Task: estimate the B2GP-PLYP-D3(BJ)//ωB97X-D3(BJ) result for the gas-phase DI channel e⁻ + SnBrI → 2e⁻ + SnI⁺ + Br (remark: not checked against measurements).
Answer: thermodynamic threshold energy at 0 K 10.24 eV

Q: What does CCSD(T)//ωB97X-D3(BJ) give for the formation of the ZrCl2Br⁺/Br⁻ ion pair in electron collisions with free ZrCl2Br2 molecules (remark: not checked against measurements)?
A: The thermodynamic threshold energy at 0 K is 8.75 eV.

Task: estimate the ωB97M-V//ωB97X-D3(BJ) result for the gas-phase dissociative electron attachment e⁻ + MoO3 → MoO2⁻ + O (remark: not checked against measurements).
Answer: thermodynamic threshold energy at 0 K 3.61 eV

Q: What does B2GP-PLYP-D3(BJ)//ωB97X-D3(BJ) give for the gas-phase dissociative ionization e⁻ + SnMe(OMe)3 → SnMe(OMe)2⁺ + OCH3 + 2 e⁻ (remark: not checked against measurements)?
A: The thermodynamic threshold energy at 0 K is 10.24 eV.

Q: What does ωB97M-V//ωB97X-D3(BJ) give for the gas-phase DEA reaction CF3SH + e⁻ → CF2SH + F⁻ (parent molecule: trifluoromethanethiol) (remark: not checked against measurements)?
A: The thermodynamic threshold energy at 0 K is 1.89 eV.

Task: estimate the r2SCAN-D4//ωB97X-D3(BJ) result for the gas-phase electron-impact dissociative ionization CH3CHFCH3 + e⁻ → H⁺ + CH3CHFCH2 + 2e⁻ (parent molecule: 2-fluoropropane).
Answer: thermodynamic threshold energy at 0 K 17.75 eV

Q: What does ωB97M-V//ωB97X-D3(BJ) give for S⁻ formation from gas-phase SnS by electron attachment with loss of atomic Sn (remark: not checked against measurements; an atom's spin-orbit lowering may be too small)?
A: The thermodynamic threshold energy at 0 K is 2.65 eV.

Q: What does r2SCAN-D4//ωB97X-D3(BJ) give for the gas-phase ion-pair formation e⁻ + Si2Cl6 → SiCl3⁺ + SiCl3⁻ + e⁻ (remark: not checked against measurements)?
A: The thermodynamic threshold energy at 0 K is 8.29 eV.

Q: What does r2SCAN-D4//ωB97X-D3(BJ) give for the gas-phase dissociative electron attachment e⁻ + TaCl4(acac) → TaCl3(acac) + Cl⁻ (acac: acetylacetonato) (remark: not checked against measurements)?
A: The thermodynamic threshold energy at 0 K is 0.09 eV.

Q: What does ωB97M-V//ωB97X-D3(BJ) give for the gas-phase DI channel e⁻ + COI2 → 2e⁻ + CI2⁺ + O (remark: not checked against measurements)?
A: The thermodynamic threshold energy at 0 K is 15.61 eV.

Task: estimate the B2GP-PLYP-D3(BJ)//ωB97X-D3(BJ) result for the dissociative attachment of a free electron to MoH2Cl3 (gas phase, products MoH2Cl2⁻ and Cl) (remark: not checked against measurements).
Answer: thermodynamic threshold energy at 0 K 1.01 eV

Q: What does r2SCAN-D4//ωB97X-D3(BJ) give for the gas-phase dissociative electron attachment e⁻ + CuF(dmap) → Cu(dmap)⁻ + F (dmap: 1-dimethylamino-2-propoxo) (remark: not checked against measurements)?
A: The thermodynamic threshold energy at 0 K is 4.24 eV.